According to r²SCAN, In₂Al₂PAsSb₂ [Cm] has an average volume per atom of 28.0 A^3/atom. According to r²SCAN, AgLuMg₂ [F4̄3m] has a calculated VBM–CBM gap of 0.00 eV. At the r2SCAN+D3(BJ) level, Sr₃BaI₄Br₄ [Pm] shows an effective mass of electrons of 0.50 m_e. At the HSE06+D3 level, InSiTe₃ [P3̄1m] (under biaxial strain of +1.6% in the (0001) plane) shows a calculated VBM–CBM gap of 1.03 eV. According to GGA-PBEsol, ScYO₂S [P4mm] has a static relative permittivity of 13.7. At the r²SCAN level, TaRhNi4 [F-43m] (+1.5% biaxial strain in the (001) plane) shows a crystal density of 11.85 g cm⁻³, an average nearest-neighbor distance of 2.451 Å, a minimum distance from Rh to its nearest neighbors of 2.710 Å, a d_max from Rh to its first coordination shell of 2.869 Å and a strain perpendicular to the (001) plane of -1.243 %. At the rev-vdW-DF2 level, RuTa₃ [Fm3̄m] shows an E_form of -0.22 eV per atom. At the GGA-PBEsol level, CuSnS₂ [Pmna] shows an average volume per atom of 19.1 A^3/atom. According to HSE06, ScNa₂O₆Cl [R3̄] has a calculated smallest direct gap of 3.168 eV. At the GGA-PBEsol level, MoZnO₄ [P2/c] (under biaxial strain of -1.5% in the (100) plane) shows a lowest optical phonon frequency at Γ (imaginary shown as negative) of 98.06 cm-1. At the N12 level, AlScYN₃ [P3m1] shows an E_form of -1.31 eV per atom. At the r2SCAN+D3(BJ)-ATM level, TiCsO₆Cl [P312] (under biaxial strain of +2.4% in the (0001) plane) shows a strain energy per atom of 13.31 meV per atom and an average in-plane stress (σxx + σyy)/2 (tensile > 0) of 5.632 GPa. According to r2SCAN+D4, Cs₃AsS₃ [R3m] has an average volume per atom of 34.8 A^3/atom. According to r²SCAN, Al₄Ni [R3̄m] has an e-ph resistivity at 300 K (I ∥ ab) of 5.773 micro-ohm cm, an e-ph resistivity at 300 K (I ∥ c) of 5.228 micro-ohm cm, an electron-phonon coupling constant λ of 0.332 and an electron mean free path (EMFP) at 300 K of 17.43 nm. At the rVV10 level, HfZrSe2Te2 [P-3m1] (+0.5% biaxial strain in the (0001) plane) shows an electronic density of states near the Fermi level (within about 0.2 eV) of 0.265 states/eV per atom, a strain energy per atom of 0.419 meV per atom and an average in-plane stress (σxx + σyy)/2 (tensile > 0) of 0.505 GPa. At the GGA-PBEsol level, Zn₄Mg₂TeSSe₄ [C2/m] shows a lowest optical phonon frequency at Γ (imaginary shown as negative) of -82.70 cm-1.